Computed values

* (0001)-oriented rhombohedral Ta2Nb5 surface [R-3m, #166], slab thickness = 13.3 Å: PBEsol+DMFT maximum long-time d-shell magnetic moment in the paramagnetic phase 0.176 μB, max. instantaneous d moment 1.763 μB, QP mass enhancement 1.081
* rhombohedral TaIrCoAl [R3m, #160], neutral missing Ir atom (v_Ir), 32-site supercell: PBEsol+DMFT maximum long-time d-shell magnetic moment in the paramagnetic phase 1.467 μB, max. instantaneous d moment 1.849 μB
* TiMnIrZn, (110) film, about 8 Å thick, with Zr for the outermost Ti: PBEsol+DMFT maximum long-time d-shell magnetic moment in the paramagnetic phase 3.185 μB, max. instantaneous d moment 3.398 μB
* tetragonal Ti2Ir2Co2GaAl [P-4m2, #115], Mg atom occupying a Ti lattice site (Mg_Ti) (site 1 of 2), on 1 of 8 sublattice sites: PBEsol+DMFT maximum long-time d-shell magnetic moment in the paramagnetic phase 0.669 μB, max. instantaneous d moment 1.542 μB
* cubic MnIrCoAl [F-43m, #216]: PBEsol+DMFT maximum long-time d-shell magnetic moment in the paramagnetic phase 3.440 μB, max. instantaneous d moment 3.629 μB
* monoclinic NiGeP3 [Cc, #9], neutral missing Ni atom (v_Ni), 30-site supercell: PBEsol+DMFT maximum long-time d-shell magnetic moment in the paramagnetic phase 0.069 μB, max. instantaneous d moment 1.020 μB
* ZrNbCo4 [F-43m], W substituting for Zr, 1 in 4: PBEsol+DMFT maximum long-time d-shell magnetic moment in the paramagnetic phase 0.392 μB, max. instantaneous d moment 1.764 μB
* rhombohedral Fe2CoNi2 [R-3m, #166]: PBEsol+DMFT maximum long-time d-shell magnetic moment in the paramagnetic phase 1.891 μB, max. instantaneous d moment 2.428 μB
* (100)-oriented orthorhombic CrAs2 surface [Cmc21, #36], slab thickness = 9.1 Å: PBEsol+DMFT maximum long-time d-shell magnetic moment in the paramagnetic phase 3.958 μB, max. instantaneous d moment 4.100 μB
* MnCo5Ga6 [Immm], neutral Mn-on-Co antisite (site 1 of 3), 24-atom cell: PBEsol+DMFT maximum long-time d-shell magnetic moment in the paramagnetic phase 1.759 μB, max. instantaneous d moment 2.485 μB
* cubic YMnAl3 [Pm-3m, #221]: PBEsol+DMFT maximum long-time d-shell magnetic moment in the paramagnetic phase 0.206 μB, max. instantaneous d moment 1.800 μB, QP mass enhancement 1.194
* H4MnPO5F [P-1], neutral O vacancy (site 2 of 5), 24-atom cell: PBEsol+DMFT maximum long-time d-shell magnetic moment in the paramagnetic phase 4.863 μB, max. instantaneous d moment 4.877 μB